## SnP in P-3m1
r²SCAN results
remark: doubtful: it includes the strain energy of another functional's geometry
heat of formation: 0.01 eV atom⁻¹

## Ca3ZnO4 in R-3m
PBE results
heat of formation: -2.52 eV atom⁻¹

## Zr2Ge2SO in P4mm
r²SCAN results
heat of formation: -1.40 eV atom⁻¹

## Y2Sc2AlN5 in C2/m
r²SCAN results
heat of formation: -1.78 eV atom⁻¹